DFT results

Crystal, Space group, System, Functional, Remark, Result
amorphous ternary oxide containing indium and zinc in a mole ratio of 1 to 2, -, "Zn atom (bonded to 5 O; 3.68 Å from the defect) at an O vacancy with one H 2.9 Å away (charge -1; as H on metal; the missing O was bonded to 1 In and 3 Zn; the metals nearest to the vacant site are Zn at 1.5 Å, Zn at 1.6 Å, Zn at 1.9 Å, In at 2.7 Å and In at 2.9 Å)", HSE06 on r2SCAN geometries, "such values missed their lab check; a learned potential made the glass; metals trap two of the electrons, and in HSE06 such forms are almost never as stable as charge +1", nuclear quadrupole coupling constant C_Q of ⁶⁷Zn 17.3 MHz
tantalum(III) nitride, P-62m, "Pd diffusion by exchange with a vacancy, Ta-site substitutional–vacancy pair, vacancy also on the Ta site", RPBE on r2SCAN geometries, the same calculation in r2SCAN missed its lab check; may not be converged with the cell's size, diffusion activation energy at constant vacancy concentration 3.48 eV
HfO2, Pca21, "Ti on Hf's site next to interstitial H, charge -3, C1 symmetry, local vibrational mode: the 2nd highest of 3", r2SCAN, -, vibrational frequency in the harmonic approximation 1408 cm-1; harmonic frequency with the defect's H replaced by D 1008 cm-1
low-density a-InGaZnO4 (ρ = 4.75 g/cm³), -, "In atom (neighbours O at 2.05, 2.11, 2.13, 2.14 and 2.23 Å; nearest metal Zn at 2.94 Å; 4.37 Å from the defect) at an O vacancy holding one H (charge 0; as H on metal; the missing O was bonded to 2 In, 1 Ga and 1 Zn; nearest metals In at 1.9 Å, In at 2.5 Å, Zn at 2.6 Å, Ga at 2.9 Å and Zn at 3.4 Å)", LAK on r2SCAN geometries, a learned potential made the glass; it may ionize in a larger cell; this form is never the stable one in HSE06, site-projected s spin magnetisation (PAW sphere) 0.004 electrons; on-site p spin magnetisation within the PAW radius -0.002 electrons; d contribution to the atomic spin moment inside the PAW sphere 0.000 electrons